DFT results

r2SCAN ΔSCF on r2SCAN+rVV10 geometries run on amorphous SiO₂ with a surface Si-CH₃ density of 4.1 nm⁻², C atom (in CH3; bonded to 3 H, and to Si of the surface) of reacted GaMe3 (split into C2H6Ga (on O) and CH3 (on Si)), adsorbed at an areal density of 0.69/nm² (remark: not checked against measurements; one small patch, and a learned potential made the glass; other products may be lower) finished: C 1s core-level shift (CLS) referenced to C with 3 H and one Ga as bonded neighbors in the free TMGa molecule = -0.30 eV, initial-state part of the C 1s shift (relative to C bonded to 3 H and Ga in gaseous GaMe3) = 0.39 eV, final-state (screening) part of the C 1s shift (relative to C bonded to 3 H and Ga in gaseous GaMe3) = -0.69 eV